Calculated properties

| Compound | System | Theory | Remark | Infrared intensity (per cell, field normal to the surface) [km/mol] |
|---|---|---|---|---|
| bare (0001)-oriented Ru | band of the skeletal bend at Mo bonded to five F and three Ru (mixed with the skeletal bend at Ru bonded to F and 9 Ru; one mode per cell) at the reacting site after the step MoF6 → MoF5* + F*, 1.0 nm² supercell | rev-vdW-DF2 | not checked against measurements; the product may have lower forms | 0.0 |